We ran r2SCAN on the (310) ruthenium tetraoxide surface (P-43n) and found that its surface energy is 0.07 J/m2.